According to harmonic transition-state theory on RPBE//rev-vdW-DF2, SiH3N(CH3)2* scission to SiH2N(CH3)2* + H* on Si-terminated IrSi (011) (axis convention b < a < c) precovered by 7.6 Cl nm⁻² (cell cross-section 1.57 nm^2) (remark: it may split as it lands; the layer rearranges into a higher form than its reference, and a lower one may exist; may be too fast, as any rise to the separated fragments isn't counted; the reactant is unbound in this method, so this means little) has a log10(k1/s⁻¹), forward step, T = 200 °C of -12.5, a log10(k1/s⁻¹), forward step, T = 300 °C of -8.7 and a log10(k1/s⁻¹), forward step, T = 400 °C of -6.0.
According to HSE06, nitrogen in an interstitial position (N_i) in monoclinic zirconium(IV) oxide (total magnetic moment 1 μB for q = +4 and 0 μB for q = +3, metastable configuration at q = +4) (remark: one charge is never the lowest (negative U); the host also self-traps holes; from an extrapolated curve; such barriers missed their lab check, and real ones can be far lower) has a classical thermal barrier for hole capture from the 1D configuration-coordinate model, starting charge state +3 of 0.27 eV and a non-radiative hole-capture barrier by Marcus theory, starting from charge state +3 of 0.28 eV.
At the HSE06+D3(BJ)//r²SCAN+rVV10 level, Co_6/SiO2(101) (α-cristobalite, 4.9 NH2 nm⁻²) (non-reacted adsorption configuration) (remark: the same calculation in r2SCAN+rVV10 missed its lab check; may include a change of the surface itself; the program warned about an electronic state; the surface is metastable, as it has a lower form; the flat form isn't level) shows an energy of the non-flat (heaped or upright) geometry referenced to the flat-lying geometry of -1.15 eV.
At the RPBE//r²SCAN+rVV10 level, the reaction WF6 → WF5* + F* (dissociative adsorption) on adsorbate-free Nb(110) (periodic surface cell, 1.23 nm²) (remark: not checked against measurements; other bonds change too) shows an energy of reaction, from isolated reactants to product of -3.05 eV.
According to HSE06 on r²SCAN geometries, a Zn atom (bonded to 4 O at 1.96 to 2.09 Å) in a-InZnO (In:Zn = 2:1) (undefected host, quenched structure no. 6) (remark: such values missed their lab check; a learned potential made the glass; the sign means little, as η is near 1) has a ⁶⁷Zn NMR quadrupolar coupling parameter C_Q of -13.0 MHz.
According to r2SCAN, Ge-site Te impurity at the 90-degree Shockley partial dislocation in cubic germanium (#227) (Burgers vector 1/6⟨112⟩, line along ⟨110⟩, glide plane (111), core structure: glide set, with the double-period reconstruction, one defect per 16.1 Å of line) has a nearest-neighbour distance of Te in the bulk, charge state +2 of 2.72 Å and a Lowdin charge of Te, bulk defect in charge state +2 of 0.38 e.
According to LAK on r²SCAN geometries, an O atom (bonded to 3 In and 1 Ga; 3.01 Å from the defect) at interstitial H (charge +1; as a hydroxyl; nearest metals In at 2.6 Å, In at 2.6 Å, Ga at 2.6 Å, Ga at 2.7 Å and In at 3.0 Å) in amorphous In-Ga-Zn oxide (In:Ga:Zn = 3:2:1) (remark: such values missed their lab check; a learned potential made the glass) has a ¹⁷O C_Q of 2.95 MHz.
At the r2SCAN level, complex of one oxygen vacancy and 2 hydrogen atoms near the a-La2O3/a-SiO2 interface (within non-crystalline SiO2, 6.0 Å from interface no. 1) (remark: one site in one model; shallow levels aren't counted; the passivant doesn't stay bonded at the defect; includes a wider rearrangement of the stack) shows an equilibrium trap charge state with EF at Ev of a-La2O3 of 4 e and a stable charge state at the CBM of amorphous La2O3 of 0.00 e.
At the r2SCAN level, polar Pca2₁ Hf0.25Zr0.75O2 containing Ca on 6.25% of cation sites together with compensating O-site vacancies on 3.12% of O sites (0 GPa, one Zr23Hf7Ca2O62 quasirandom supercell, spatially uniform +P to −P switching, cross-plane oxygen motion through Pbcm) (remark: not checked against measurements) shows a switching barrier Eb of 142.8 meV per formula unit, an energy difference between the reversed and initial states at fixed dopant positions of 0.5 meV per formula unit and a switched charge density along c divided by two (Ps) of 64.7 μC cm⁻².
According to r²SCAN+rVV10, the ligand transfer F* + TiCl4 → Cl* + TiFCl3, which hands Cl to a top Hf atom (originally bonded to 6 F; already with 2 Cl in place of as many F) on (100) facet of HfF4 (1.52 nm^2 surface supercell) has a zero-point correction to the adsorption energy before reaction of 0.03 eV.
According to transition-state theory on RPBE//r²SCAN+rVV10, the reaction SiH3* + H* → SiH4(g) (recombinative desorption) at two neighbouring top atoms (In-SiH3 and In-H) on InN(0001) with H background coverage around the reaction site (0.75 ML H coverage, 1.30 nm² surface cell) (remark: r2SCAN+rVV10 missed its lab check on barriers; its electronic state is in doubt) has a log10(k/s⁻¹) at 400 °C of 3.6, a log10(k/s⁻¹) at 550 °C of 5.2 and a log10(k/s⁻¹) at 700 °C of 6.3.
According to r2SCAN, AlN (P63mc) at a doping level of 1.3×10²¹ cm⁻³ (2.78% substitution of Al by Y) (periodic neutral impurities, r2SCAN lattice of the undoped host, spin-orbit coupling neglected) (remark: not checked against measurements) has a ratio of free-carrier concentration in the host bands to dopant concentration of 0.00.
At the PBEsol level, Fe at the Σ5 (210)[001] symmetric tilt grain boundary in bcc Mo (one solute atom per 0.89 nm²) (remark: the same calculation in r2SCAN missed its lab check) shows a ΔE_seg for the most stable segregation site, bulk Mo substitutional reference (negative = attractive) of -1.22 eV.
At the r²SCAN+rVV10 level, the band of the symmetric Si-C stretch of CH3 bonded to Si (mixed with the bend of SiH bonded to three Si; one mode per cell) at the reacting site after the step Si-H* + SiMe3Cl → Si-SiMe3* + HCl on 2×1-reconstructed (100) face of silicon with one hydrogen atom chemisorbed on every dimer atom (supercell cross-section 1.2 nm²) (remark: the product may have lower forms) shows an average length of the stretching bonds of 1.873 Å, a Cartesian IFC between the bonded atoms in the bond direction of 14.1 eV/Å² and a participation of the named motion in the band of 54 %.
At the r2SCAN level, an O vacancy with 2 N in place of 2 O beside it near the interface of amorphous HfO2 on amorphous In3GaZn2O8 (0.5 Å into the amorphous In3GaZn2O8 from interface 1) (remark: one site in one model; one charge is only metastable; the glass itself may hold the carrier; involves a charge at which two N have bonded as N2 or its anion; the defect moves or rebonds away from this site; the same calculation in HSE06 missed its lab check) shows a +5/-2 trap level above the valence band edge of amorphous In3GaZn2O8 of 1.41 eV.
At the PBEsol ΔSCF on r²SCAN+rVV10 geometries level, a surface O atom (bonded to Ir, and to Ti of the adsorbate; 0.7 Å above the adsorbate-free surface's top heavy atom) beside intact adsorbed Ti(OMe)4 on p(2×2)-O/Ir(111) (0.25 ML, fcc hollow) (adsorbed at an areal density of 0.98/nm²) (remark: its lab check passed, but had no case like this; a bond of the surface opens) shows an O 1s core-level binding energy relative to EF (calibrated against one experimental peak) of 529.59 eV.